Computed values

formula, symmetry, functional, energy relative to the Pbca phase [meV per atom]
scandium oxide, Pbcn, SevenNet-0 (machine-learned potential), 15.14